{"formula": "Bi3LaS6", "sg": "No. 31", "xc": "r²SCAN+rVV10", "V/N [Å³ per atom]": 25}